Simulation summary

Calculations on S substituting for Br (next to 2 Th) in a sheet of SrThBr6 (1 in 24) with hybrid DFT (HSE06) yield an a-axis lattice constant of 4.341 Å, a lattice parameter b of 9.259 Å, a thickness d from the bottommost to the topmost atom of 9.841 Å, an average of the 2 shortest interatomic distances from the doping site of 2.828 Å and a relative change in area per atom of -1.204 %. Calculations on Ru2Si (Pnma) with DFT (r2SCAN) yield an a-axis lattice constant of 5.262 Å, a lattice parameter b of 4.004 Å and a lattice constant c of 7.395 Å.